Simulation summary

Na2MgH4 (I4/mmm) by hybrid DFT (HSE06) (remark: doubtful) → harmonic mean of the directional hole effective masses 0.957 m₀
ZnRh2Se4 (C2/m) by SevenNet-l3i5 (machine-learned potential) → G_VRH 15.65 GPa, VRH-averaged elastic modulus E 43.46 GPa, VRH Poisson's ratio 0.389, vL (polycrystal) 3.512 km/s, polycrystalline transverse sound velocity 1.498 km/s, θD^el 185.8 K